DFT results

At the r2SCAN level, the (101) surface of La2NiN (space group Cmcm) (no spin) shows an electron work function of 2.37 eV. At the HSE06 level, CaZnSe2 (space group Pmn2_1, orthorhombic) shows a calculated band-gap energy of 2.56 eV. According to PBEsol, Hf2Zr2O (space group C2/m, monoclinic) has a crystal density of 10.12 g/cm^3, a signed distance to the hull of all other phases (positive above) of 32 meV per atom and a DOS(E_F) of 0.52 per eV per atom. According to r²SCAN with the gap of HSE06, with independent particles, chalcopyrite BeGeAs2 has a largest principal refractive index in the long-wavelength limit of 3.28 and an E_0 (Wemple-DiDomenico model) of 4.3 eV.